Computed values

MgTaPt2, slab cut parallel to the (110) plane, thickness t ≈ 12 Å | MS-PBEl | vacuum work function: 4.41 eV